First-principles data

- underdense amorphous InGaZnO4 of density 4.75 g/cm³, Ga atom (neighbours O at 1.82, 1.83 and 1.90 Å; nearest metal In at 2.99 Å; 1.85 Å from the defect) at an O vacancy (charge +1; the missing O was bonded to 1 In and 1 Ga; nearest metals Ga at 1.9 Å, In at 1.9 Å, In at 3.2 Å, Zn at 3.5 Å and Zn at 3.9 Å): LAK on r²SCAN geometries (remark: a learned potential made the glass; this form is never the stable one in HSE06) s-like net spin within the atom's PAW radius 0.051 electrons, p spin population ρp inside the atom's PAW sphere 0.073 electrons, l = 2 spin population in the atom's PAW augmentation sphere 0.006 electrons